[r2SCAN+U] AgFe(SeO4)2 in C2/m, no. 12: number of electrons in occupied 2p states per O atom = 4.9, O 2p-band center vs. VBM (occupied states) = -3.75 eV
[DFT-r2SCAN] MgInGa4 in F-43m, no. 216: number of electrons in occupied 4p states per Ga atom = 2.1, band center ε_4p − EF of occupied Ga states = -4.21 eV
[r2SCAN+rVV10] Tl2AgPSe4 in I-4, no. 82: number of electrons in occupied 4p states per Se atom = 4.5, Se 4p-band center vs. VBM (occupied states) = -2.87 eV
[DFT-r2SCAN] NiCrTe3 in R-3, no. 148: number of electrons in occupied 5p states per Te atom = 4.4, band center ε_5p − EF of occupied Te states = -3.21 eV
[r2SCAN+rVV10] SbF3 in C2/m: number of electrons in occupied 5s states per Sb atom = 1.7, Sb 5s-band center vs. VBM (occupied states) = -4.94 eV, number of electrons in occupied 5p states per Sb atom = 1.1, Sb 5p-band center vs. VBM (occupied states) = -3.62 eV, number of electrons in occupied 2p states per F atom = 5.6, F 2p-band center vs. VBM (occupied states) = -3.29 eV
[r2SCAN+rVV10] C8H6CdClN3O3S in P21, no. 4: number of electrons in occupied 3p states per Cl atom = 5.7, Cl 3p-band center vs. VBM (occupied states) = -0.94 eV
[DFT-r2SCAN] HfRh2Pd in P4/mmm: number of electrons in occupied 5d states per Hf atom = 2.8, band center ε_5d − EF of occupied Hf states = -2.95 eV, number of electrons in occupied 4d states per Rh atom = 8.3, band center ε_4d − EF of occupied Rh states = -2.50 eV, number of electrons in occupied 4d states per Pd atom = 9.1, band center ε_4d − EF of occupied Pd states = -3.55 eV
[DFT-r2SCAN] KNa3Au2As2 in Pm: number of electrons in occupied 3p states per K atom = 6.0, K 3p-band center vs. VBM (occupied states) = -14.30 eV, number of electrons in occupied 5d states per Au atom = 9.7, Au 5d-band center vs. VBM (occupied states) = -4.01 eV, number of electrons in occupied 4s states per As atom = 1.8, As 4s-band center vs. VBM (occupied states) = -10.14 eV
[DFT-r2SCAN] ScTi2Sn in Cmcm, no. 63: number of electrons in occupied 5p states per Sn atom = 3.5, band center ε_5p − EF of occupied Sn states = -2.41 eV
[DFT-r2SCAN] Hf6Ni2N in C2/m, no. 12: number of electrons in occupied 5d states per Hf atom = 3.0, band center ε_5d − EF of occupied Hf states = -2.04 eV, number of electrons in occupied 3d states per Ni atom = 8.8, band center ε_3d − EF of occupied Ni states = -2.58 eV, number of electrons in occupied 2p states per N atom = 4.1, band center ε_2p − EF of occupied N states = -5.22 eV
[r2SCAN+U] Na3LaMn3O3(AsO4)3 in P63/m, no. 176: number of electrons in occupied 4s states per As atom = 0.5, As 4s-band center vs. VBM (occupied states) = -9.59 eV, number of electrons in occupied 4p states per As atom = 1.2, As 4p-band center vs. VBM (occupied states) = -5.94 eV, number of electrons in occupied 2p states per O atom = 5.0, O 2p-band center vs. VBM (occupied states) = -3.56 eV
[DFT-r2SCAN] MnNb3Se6 in P6322, no. 182: number of electrons in occupied 3d states per Mn atom = 5.4, band center ε_3d − EF of occupied Mn states = -3.43 eV, number of electrons in occupied 4d states per Nb atom = 4.2, band center ε_4d − EF of occupied Nb states = -2.69 eV, number of electrons in occupied 4p states per Se atom = 4.4, band center ε_4p − EF of occupied Se states = -3.55 eV
[r2SCAN+U] PbCu2(SeO3)2Br2 in Cmcm, no. 63: number of electrons in occupied 6s states per Pb atom = 2.0, Pb 6s-band center vs. VBM (occupied states) = -6.27 eV, number of electrons in occupied 6p states per Pb atom = 1.0, Pb 6p-band center vs. VBM (occupied states) = -2.41 eV, number of electrons in occupied 3d states per Cu atom = 9.2, Cu 3d-band center vs. VBM (occupied states) = -3.85 eV
[r2SCAN+rVV10] C11H13NO3S in P-1, no. 2: number of electrons in occupied 2p states per C atom = 2.9, C 2p-band center vs. VBM (occupied states) = -4.87 eV, number of electrons in occupied 1s states per H atom = 0.7, H 1s-band center vs. VBM (occupied states) = -5.15 eV, number of electrons in occupied 2p states per O atom = 4.7, O 2p-band center vs. VBM (occupied states) = -3.75 eV
[DFT-r2SCAN] Ba2NiAgN in P4/mmm: number of electrons in occupied 2p states per N atom = 4.5, band center ε_2p − EF of occupied N states = -3.83 eV
[r2SCAN+U] Cr2F7 in Imma, no. 74: number of electrons in occupied 3d states per Cr atom = 3.7, Cr 3d-band center vs. VBM (occupied states) = -2.94 eV, number of electrons in occupied 2p states per F atom = 5.5, F 2p-band center vs. VBM (occupied states) = -3.66 eV